a parallel bilayer of H-WTe2 on PtS2 in AbC CaC stacking (sites lettered from the bottom, anions in capitals, strained to a common lattice) was studied in HSE06-D3(BJ) on r2SCAN+rVV10 geometries (remark: not checked against measurements), where its electrostatic potential difference (vacuum above minus vacuum below) equals 65.3 mV.

Within PBE0-D3(BJ)/SMD//B3LYP-D4, the oxidation of the Si–Si bond in the silicon cluster model SiF3-SiH3 by ClO⁻ in aqueous solution (3 further explicit waters, etchant at 1 mol/L, multistep oxidation) (remark: this method missed its lab check; the change with temperature is unreliable; only the oxidant's O transfer was searched, and its Cl transfer may be much faster) is found to have a log10 k (Eyring, per bond, k in s⁻¹, 80 °C, 1 M etchant) of 4.2.

A Ga atom (neighbours O at 1.84, 1.87, 1.91, 2.01 and 2.10 Å; nearest metal In at 3.04 Å; 2.38 Å from the defect) at an O vacancy (charge +2; the missing O was bonded to 3 In and 1 Ga; nearest metals In at 2.1 Å, Ga at 2.4 Å, In at 2.5 Å, In at 2.7 Å and Ga at 3.3 Å) in amorphous indium gallium oxide with an atomic In:Ga ratio of 3:1 was studied in r2SCAN (remark: such values missed their lab check; a learned potential made the glass), where its C_Q(⁷¹Ga) equals -18.2 MHz and its ηQ equals 0.57.

Within B3LYP-D4/C-PCM, the fourth intermediate in the aqueous cleavage of the Si-N bond of Si(OSiH3)(NH2)2-NHSiH3 (a cluster model of silicon oxynitride) by two HF (3 further explicit waters, etchant at 1 mol/L, its parts already together, associative path; at this point: adduct) is found to have a d(Si–N) for the bond to the leaving group of 1.773 Å, an internuclear separation R(Si–F) of the new bond of 1.755 Å and a bond angle between the newly attached and departing groups of 178 degrees.